Calculated properties

When a defect pair of a scandium atom occupying a hafnium lattice site and a copper interstitial defect in monoclinic HfO2 in P21/c, monoclinic (net magnetization 1 μB (q = -1), 0 μB (q = -2)) is calculated with HSE06 (remark: one charge is never the lowest (negative U); the host also self-traps holes; such values missed their lab check), the emission width at 0 K (hole capture at charge -2) is 0.50 eV. We ran DD-r2SCAN on C on Si's site next to F on C's site in 4H-SiC in P63mc (on the hexagonal site of Si and the quasi-cubic site of C, net spin 1 μB at charge 0 and 0 μB at charge -1) (remark: such values missed their lab check) and found that its emission width at 0 K (hole capture at charge -1) is 0.60 eV.